Calculated properties

Compound	Theory	Remark	Added thickness [Å]	Energy per cation from its crystalline oxide [eV]
amorphous SiO2/HfO2 stack with an oxide layer whose cations are 75% barium and 25% indium	r2SCAN meta-GGA	a learned potential made the glass	2.93	-1.14
amorphous SiO2/HfO2 stack with an oxide layer whose cations are 50% beryllium and 50% magnesium	r2SCAN meta-GGA	a learned potential made the glass	1.30	0.289
amorphous SiO2/HfO2 stack with an oxide layer whose cations are 75% titanium and 25% polonium	r2SCAN meta-GGA	a learned potential made the glass	2.58	0.091
amorphous SiO2/HfO2 with an oxide layer of 75% Ta and 25% Sr	r2SCAN meta-GGA	a learned potential made the glass	3.09	-0.347
amorphous SiO2/HfO2 stack with an oxide layer whose cations are 75% cesium and 25% sodium	r2SCAN meta-GGA	a learned potential made the glass	3.41	-1.51
amorphous SiO2/HfO2 stack with an oxide layer whose cations are 75% cesium and 25% rubidium	r2SCAN meta-GGA	a learned potential made the glass	3.71	-1.60
amorphous SiO2/HfO2 stack with an oxide layer whose cations are 75% cesium and 25% samarium	r2SCAN meta-GGA	a learned potential made the glass	3.65	-1.32
amorphous SiO2/HfO2 stack with an oxide layer whose cations are 75% barium and 25% magnesium	r2SCAN meta-GGA	a learned potential made the glass	2.72	-1.14